Simulation summary

Calculations on solid Ti2(C4H10Se2)Cl8 (C4H10Se2 has SMILES CC[Se][Se]CC) (molecular crystal, space group P3121, 3 formula units per primitive cell) with PBE0-D4//rev-vdW-DF2 (remark: the same calculation in rev-vdW-DF2 missed its lab check on differences between like compounds; melting and decomposition are ignored; this method overstates metal-organics' vapor pressures, on average over tenfold) yield a log10(p_vap/Pa) at 25 °C of -5.3, a log10(p_vap/Pa) at 175 °C of 1.9, a log10(p_vap/Pa) at 225 °C of 3.4, a log10(p_vap/Pa) at 275 °C of 4.5 and an equilibrium sublimation temperature at p = 1 Torr of 454 K.
Calculations on solid Ga2(NMe2)4(Me)2 (molecular crystal, space group P21/c, 4 formula units per primitive cell, an ordered model of a disordered crystal) with rev-vdW-DF2 (remark: this method missed its lab check on differences between like compounds; melting and decomposition are ignored; this method overstates metal-organics' vapor pressures, on average over tenfold; this functional's sublimation energies depend on the pseudopotentials) yield a log10(p_vap/Pa) at 25 °C of -0.8, a log10(p_vap/Pa) at 75 °C of 1.8, a log10(p_vap/Pa) at 125 °C of 3.8 and an equilibrium sublimation temperature at p = 1 Torr of 355 K.